Calculated properties

Crystal & Space group & Theory & Remark & Result \\
\hline
MoIn$_3$F$_6$ & Fm$\bar{3}$m & r²SCAN+U & - & largest atomic moment 1.74 μB; magnetisation 0.00 T; lead of parallel spins over the best other order -1 meV per magnetic atom \\
Ru$_2$Y & Fd$\bar{3}$m & DFT-r2SCAN & the magnetic order is undecided & largest atomic moment 0.20 μB; magnetisation 0.07 T; size of the spin polarisation at Fermi level 44 %; lead of parallel spins over the best other order 2 meV per magnetic atom \\
WTi & C2/m & DFT-r2SCAN & - & largest atomic moment 0.39 μB; magnetisation 0.00 T; size of the spin polarisation at Fermi level 0.00 %; lead of parallel spins over the best other order -7 meV per magnetic atom \\
BeHf$_2$B & Amm2 & DFT-r2SCAN & the magnetic order is undecided & largest atomic moment 0.06 μB; magnetisation 0.06 T; size of the spin polarisation at Fermi level 17 %; lead of parallel spins over the best other order 3 meV per magnetic atom \\
HfMnNi4Ga2 & R-3m & DFT-r2SCAN & - & largest atomic moment 3.68 μB; magnetisation 0.50 T; size of the spin polarisation at Fermi level 12 %; lead of parallel spins over the best other order 4 meV per magnetic atom \\
SrLaMoTcO6 & Pc & r²SCAN+U & - & largest atomic moment 1.59 μB; magnetisation 0.00 T; lead of parallel spins over the best other order -202 meV per magnetic atom \\
MgMo2O4 & Fd-3m & r²SCAN+U & - & largest atomic moment 1.75 μB; magnetisation 0.00 T; lead of parallel spins over the best other order -217 meV per magnetic atom \\
NiMgO$_2$ & P4/mmm & r²SCAN+U & - & largest atomic moment 1.65 μB; magnetisation 0.00 T; lead of parallel spins over the best other order -129 meV per magnetic atom \\